First-principles data

Crystal  Symmetry  Theory  Result  observed
CsAgAu₂Te₂  C2/m, no. 12  r²SCAN  density 6.53 g/cm³; energy above competing phases 17 meV/atom; cohesive energy 2.94 eV/atom  -
Na2Ba2OTe2  Pccm  r2SCAN+rVV10  density 4.38 g/cm³; energy above competing phases 74 meV/atom; cohesive energy 3.92 eV/atom  -
HgSbI  Imma, no. 74  r²SCAN  density 7.16 g/cm³; energy above competing phases 69 meV/atom; cohesive energy 1.58 eV/atom  -
Li₂CoMn₃O₈  R3̄m, no. 166  r2SCAN+U  density 4.37 g/cm³  -
MnPS₄  P2₁/m, no. 11  r2SCAN+rVV10  density 2.81 g/cm³; energy above competing phases 12 meV/atom; cohesive energy 3.77 eV/atom  -
AuICl  C2/c  r²SCAN  density 5.58 g/cm³; energy above competing phases 36 meV/atom; cohesive energy 2.21 eV/atom  -
CrMnSi  P3m1, no. 156  GGA-PBEsol  density 6.89 g/cm³; states at Fermi level 0.97 per eV per atom  -
Li₃MnF₇  R3m, no. 160  r2SCAN+U  density 2.53 g/cm³; energy above competing phases 80 meV/atom  -
YNiSi₃  Cmcm, no. 63  r²SCAN  density 4.74 g/cm³; energy above competing phases 8 meV/atom; cohesive energy 5.26 eV/atom; states at Fermi level 0.23 per eV per atom  -
CaNiSi₃  Cmmm, no. 65  r²SCAN  density 3.65 g/cm³; energy above competing phases 7 meV/atom; cohesive energy 4.64 eV/atom; states at Fermi level 0.28 per eV per atom  -
LaRh₂As₂  P4/nmm, no. 129  r²SCAN  density 8.81 g/cm³; cohesive energy 5.18 eV/atom; states at Fermi level 0.52 per eV per atom  -
rocksalt silver monochloride  -  GGA-PBE  density 5.38 g/cm³; energy above competing phases 26 meV/atom; cohesive energy 2.43 eV/atom  density 5.55 g/cm³ (chlorargyrite), cohesive energy 127 kcal/mol